DFT results

a shorted capacitor of tetragonal (P4mm) BaTiO3 (001) between Pt(001) electrodes, 17 cation planes thick, ending in BaO, at -3% biaxial strain, fcc Pt strained to fit the film, single domain by spin-polarized r2SCAN+rVV10 on geometries relaxed without spin (remark: the same calculation in r2SCAN+rVV10 missed its lab check; an interface reacted; includes any change in the interface's bonding) → change in electron Schottky barrier height on polarization reversal (P away from minus toward the electrode) -0.31 eV